Simulation summary

Formula; Method; Result
adsorbed CH3N on Ni(111); rev-vdW-DF2; "net Bader charge on the adsorbate -0.52 e; work function change on adsorption (one adsorbate per 0.85 nm²) -0.58 eV; highest harmonic wavenumber of the adsorbate 2991 cm-1"
Mo(NH3)I adsorbate on the mixed molybdenum/nitrogen termination of beta-Mo2N(001); rev-vdW-DF2; "net Bader charge on the adsorbate -0.05 e; work function change on adsorption (one adsorbate per 1.08 nm²) -0.77 eV; highest harmonic wavenumber of the adsorbate 3440 cm-1"